According to HSE06 hybrid DFT, the neutral point defect Va_Zn in ordered Mg₀.₇₅Zn₀.₂₅Pt (I4/mmm, no. 139) (32-site supercell, all Δμ = 0 relative to the elemental phases) (remark: doubtful: it includes the strain energy of another functional's geometry) has a defect formation energy of 2.2 eV.

At the HSE06 hybrid DFT level, the (11-20) surface of tantalum niobium carbide (TaNbC) (P3m1, no. 156) (6.2 Å thick layer) shows a density of states within about 0.2 eV of the Fermi energy of 0.503 states/eV per atom.

At the GGA-PBEsol level, calcium lanthanum niobium oxide (Ca₂LaNbO₆) (C2/m, no. 12) shows a mean atomic volume of 14 Å³/atom.

According to HSE06 hybrid DFT, Pt substituting for Ir (10-fold site) in ZrIrSn (P-62c) (1 in 12) (remark: doubtful: it includes the strain energy of another functional's geometry) has a ΔE_sub of -0.6 eV.

According to GGA-PBEsol, the (10-10) surface of intermetallic ScAg₃Zn₂ (P6₃/mmc, no. 194) (11.6 Å thick layer) has a density of states within about 0.2 eV of the Fermi energy of 0.502 states/eV per atom.

According to EAM (force field), the (0001) surface of Au2Ag3 (R-3m) (11.8 Å film) has a γ_surf of 0.8 J/m2.

At the SG4 level, ordered CdPb₂Sn₃Te₅Se₀.₅S₀.₅ (P1, no. 1) shows a theoretical Eg of 0.0 eV.

At the r2SCAN+D3(BJ) level, a two-dimensional (2D) nanosheet of scandium oxybromide (ScOBr) (Pmmn, no. 59) (2-layer stack) shows a CBM depth below vacuum of 3.9 eV.